{"formula": "Sc4BiTe4", "sg": "C2/m", "xc": "r²SCAN", "minimum optical phonon frequency ω_min at the Γ point (imaginary modes negative) [cm-1]": 61.08}
{"formula": "Be2Zn3CdSe2Te4", "sg": "C2", "case": "[100] axis strained uniaxially by -1%", "xc": "HSE06", "V/N [A^3/atom]": 25.5}
{"formula": "RbPtO6I", "sg": "P312", "case": "ε_biax = +1.6% in the (11-20) plane, all other strains zero", "xc": "PBEsol", "remark": "without LO-TO splitting", "highest Γ-point phonon frequency [cm-1]": 636}
{"formula": "Cd3In2GaP3Se3", "sg": "Cm", "case": "+0.8% (010) biaxial strain", "xc": "PBEsol", "strain energy per atom [meV atom⁻¹]": 1.142, "mean in-plane stress σ∥ (positive = tensile) [GPa]": 0.891}